Simulation summary

| crystal | space group | method | result |
|---|---|---|---|
| Ba4N2HCl | R-3m, no. 166 | r2SCAN+rVV10 | largest Brillouin scattering figure of merit n⁷p²/ρv 1731.4 10⁻⁹ m² s/kg; pressure coefficient of the mean refractive index 19.44 10⁻³ per GPa; maximum stress-optic coefficient 63.49 per TPa; maximum acousto-optic figure of merit M_2 for longitudinal waves 31.4 10⁻¹⁵ s³/kg |
| RbSrSb | P4/nmm, no. 129 | r2SCAN+rVV10 | largest Brillouin scattering figure of merit n⁷p²/ρv 80.7 10⁻⁹ m² s/kg; pressure coefficient of the mean refractive index 1.39 10⁻³ per GPa; maximum stress-optic coefficient 29.42 per TPa; maximum acousto-optic figure of merit M_2 for longitudinal waves 9.60 10⁻¹⁵ s³/kg |
| Cd2P3Cl | C2/c, no. 15 | r2SCAN+rVV10 | largest Brillouin scattering figure of merit n⁷p²/ρv 1030.4 10⁻⁹ m² s/kg; pressure coefficient of the mean refractive index 13.28 10⁻³ per GPa; maximum stress-optic coefficient 29.9 per TPa; maximum acousto-optic figure of merit M_2 for longitudinal waves 21.21 10⁻¹⁵ s³/kg |
| KTlO2 | R-3m, no. 166 | r2SCAN+rVV10 | largest Brillouin scattering figure of merit n⁷p²/ρv 645.1 10⁻⁹ m² s/kg; pressure coefficient of the mean refractive index -4.41 10⁻³ per GPa; maximum stress-optic coefficient 23 per TPa; maximum acousto-optic figure of merit M_2 for longitudinal waves 15.14 10⁻¹⁵ s³/kg |
| KAu(SO4)2 | C2/c | r2SCAN+rVV10 | largest Brillouin scattering figure of merit n⁷p²/ρv 375.7 10⁻⁹ m² s/kg; pressure coefficient of the mean refractive index 17.99 10⁻³ per GPa; maximum stress-optic coefficient 19.39 per TPa; maximum acousto-optic figure of merit M_2 for longitudinal waves 21.3 10⁻¹⁵ s³/kg |
| CsYSe4 | P4/nbm, no. 125 | r2SCAN+rVV10 | largest Brillouin scattering figure of merit n⁷p²/ρv 1374 10⁻⁹ m² s/kg; pressure coefficient of the mean refractive index 29.29 10⁻³ per GPa; maximum stress-optic coefficient 42.15 per TPa; maximum acousto-optic figure of merit M_2 for longitudinal waves 88.39 10⁻¹⁵ s³/kg |
| SrZnSnSe4 | Ama2, no. 40 | r2SCAN+rVV10 | largest Brillouin scattering figure of merit n⁷p²/ρv 1616 10⁻⁹ m² s/kg; pressure coefficient of the mean refractive index 33.66 10⁻³ per GPa; maximum stress-optic coefficient 24.06 per TPa; maximum acousto-optic figure of merit M_2 for longitudinal waves 52.98 10⁻¹⁵ s³/kg |
| Rb2AuBrF8 | Immm | r2SCAN+rVV10 | largest Brillouin scattering figure of merit n⁷p²/ρv 175 10⁻⁹ m² s/kg; pressure coefficient of the mean refractive index 17.98 10⁻³ per GPa; maximum acousto-optic figure of merit M_2 for longitudinal waves 13.47 10⁻¹⁵ s³/kg |